Calculated properties

When Sn$_2$ZrSc$_3$ [P$\bar{4}$m2, #115] is calculated with DFT (r2SCAN), the phonon-induced electrical resistivity parallel to the basal plane at room temperature is 74.43 μΩ-cm, the phonon-limited electrical resistivity ρ$_c$ at room temperature is 134.1 μΩ-cm, the electron-phonon coupling parameter is 0.460 and the electronic mean free path at room temperature is 3.139 nm.